First-principles data

With HSE06 hybrid DFT, we obtain for the (11-20) facet of ilmenite-type NiO3Ti (7.5 Å film) (remark: not the ground state) a surface energy σ of 1.41 J/m^2.
Calculations on the (11-20) facet of 3R-AgO2Sc (8.0 Å film) with DFT (PBEsol) yield a surface energy σ of 1.10 J/m^2.
With PET-OMAD-S (machine-learned potential), we obtain for the (001) surface of ScBN2 in C2/m (9.8 Å film) a surface energy σ of 0.28 J/m^2.
With HSE03+SOC, we obtain for the (010) facet of CsIn2O2Rb in Cm, monoclinic (3.6 Å film) (remark: doubtful: it includes the strain energy of another functional's geometry) a surface energy σ of 0.15 J/m^2.